Simulation summary

optB88-vdW predicts that ordered InSb0.5As0.5 [P-4m2] (remark: doubtful: the k-mesh, or the interpolation on it, may be too coarse) has a Hill shear modulus of 17.70 GPa, a VRH Young's modulus of 46.62 GPa, a Poisson's ratio (Hill) of 0.317, a polycrystalline longitudinal sound velocity of 3.523 km s⁻¹, a shear sound speed (polycrystalline) of 1.825 km s⁻¹ and an elastic Debye temperature θ_D of 189.1 K.
PBEsol gives luzonite-type InGa3P4 [P-43m] (remark: doubtful) a Hill shear modulus of 45.80 GPa, a VRH Young's modulus of 117.4 GPa, a Poisson's ratio (Hill) of 0.282, an empirical Vickers hardness estimate of 6.916 GPa, a polycrystalline longitudinal sound velocity of 5.881 km s⁻¹ and a shear sound speed (polycrystalline) of 3.242 km s⁻¹.